We ran HSE06 on Ti [P6/mmm, hexagonal] (+1% uniaxial strain along [0001]) and found that its mean Fermi velocity is 2.341 10⁵ m/s, its energy relative to the unstrained cell is 1.647 meV/atom and its uniaxial stress, positive in tension is 2.942 GPa.

When AuAg [Pm3̄m, cubic] is calculated with HSE06 (remark: doubtful), the mean Fermi velocity is 15.29 10⁵ m/s.

We ran SCAN on Ag₂CuIn [P3m1, trigonal] and found that its mean Fermi velocity is 11.19 10⁵ m/s.

We ran HISS on CuAg [Pmma] (on the lattice of AgAu) (remark: doubtful) and found that its mean Fermi velocity is 13.55 10⁵ m/s.

We ran WC on Ta₃Al [P4/mmm, tetragonal] (remark: doubtful) and found that its mean Fermi velocity is 3.481 10⁵ m/s.

When TiSe2 [R-3m] (+2.4% biaxial strain in the (0001) plane, other dimensions held) is calculated with LDA, the mean Fermi velocity is 3.092 10⁵ m/s.

We ran r2SCAN on NiAs-type ScTe (-2.4% uniaxial strain along [11-20], other dimensions held) (remark: doubtful) and found that its mean Fermi velocity is 3.134 10⁵ m/s.

When Ni₃Al [I4/mmm, tetragonal] is calculated with MS1, the mean Fermi velocity is 1.814 10⁵ m/s.

We ran r2SCAN on Sr₃Ga [P4/mmm, tetragonal] (remark: doubtful) and found that its mean Fermi velocity is 3.703 10⁵ m/s.

We ran r²SCAN+SOC on Sr₂PtCd [R3m, rhombohedral] (remark: doubtful) and found that its mean Fermi velocity is 4.693 10⁵ m/s.

We ran HISS on S [Pm3̄m, cubic] (remark: doubtful) and found that its mean Fermi velocity is 18.46 10⁵ m/s.

We ran rev-vdW-DF2 on InBi [P6̄m2, hexagonal] and found that its mean Fermi velocity is 9.274 10⁵ m/s.

When Rh [Im-3m] is calculated with TPSS, the mean Fermi velocity is 3.861 10⁵ m/s and the spin polarisation near the Fermi level is -38.18 %.

When CaZn [Cmcm, orthorhombic] (+3.6% shear strain between [100] and [010]) is calculated with WC (remark: doubtful), the mean Fermi velocity is 4.532 10⁵ m/s.

When AgZnIn₂ [R3̄m, rhombohedral] is calculated with r²SCAN+D4 (remark: doubtful), the mean Fermi velocity is 9.840 10⁵ m/s.

When LiNbPt2 [P4/mmm] (-1% biaxial strain in the (001) plane) is calculated with HSE06 (remark: doubtful), the mean Fermi velocity is 8.412 10⁵ m/s.

We ran LDA on VAu [Pm3̄m, cubic] and found that its mean Fermi velocity is 3.453 10⁵ m/s, its spin polarisation near the Fermi level is 13.72 %, its largest spin moment on one atom is 1.488 μB and its energy relative to the P21/m structure is 214.4 meV/atom.

When Mn₂SeTe [P3m1, trigonal] is calculated with PBEsol (remark: not the ground state), the mean Fermi velocity is 1.378 10⁵ m/s, the spin polarisation near the Fermi level is -68.38 %, the shear modulus (Hill average) is 10.65 GPa, the Young's modulus (Hill average) is 29.43 GPa, the elastic constant C11 is 54.45 GPa and the elastic constant C12 is 34.16 GPa.

We ran LAK on B11 TiAg [P4/nmm, tetragonal] (+0.8% uniaxial strain along [110]) (remark: doubtful) and found that its mean Fermi velocity is 4.592 10⁵ m/s.

When In₂PSb [P4̄m2, tetragonal] (at 1.5 GPa) is calculated with LDA, the mean Fermi velocity is 9.962 10⁵ m/s.

When ZrPo [P6₃/mmc, hexagonal] (+0.5% uniaxial strain along [1-100]) is calculated with r²SCAN+SOC (remark: doubtful), the mean Fermi velocity is 3.519 10⁵ m/s.

When L10 AuCu [P4/mmm] (+1.6% uniaxial strain along [110], other dimensions held) is calculated with WC (remark: doubtful), the mean Fermi velocity is 9.398 10⁵ m/s.

When L12-ordered Cu₃Ag is calculated with PBEsol (remark: doubtful), the mean Fermi velocity is 8.434 10⁵ m/s.

We ran TM on Ba₂RhAu [R3m, rhombohedral] (remark: doubtful) and found that its mean Fermi velocity is 1.787 10⁵ m/s.

We ran rev-vdW-DF2 on WMo [Fd3̄m, cubic] (remark: doubtful) and found that its mean Fermi velocity is 4.796 10⁵ m/s.

We ran MS-B86bl on ZrZnPbAl [Pmmm] (remark: doubtful) and found that its mean Fermi velocity is 6.058 10⁵ m/s.

When L12 Cu₃Au is calculated with optB86b-vdW (remark: doubtful), the mean Fermi velocity is 8.424 10⁵ m/s.

When FeAu [Pm3̄m, cubic] is calculated with rSCAN (remark: not the ground state; doubtful), the mean Fermi velocity is 2.701 10⁵ m/s.

We ran LDA on V₂C [P3̄m1, trigonal] (remark: doubtful) and found that its mean Fermi velocity is 2.079 10⁵ m/s.

When HfNb2Cu [P4/mmm] is calculated with PBEsol (remark: doubtful), the mean Fermi velocity is 2.774 10⁵ m/s.

When Pd₃Mg [I4/mmm, tetragonal] is calculated with r2SCAN, the mean Fermi velocity is 3.040 10⁵ m/s.

When TiSe [P63/mmc] is calculated with LDA (remark: doubtful), the mean Fermi velocity is 2.518 10⁵ m/s.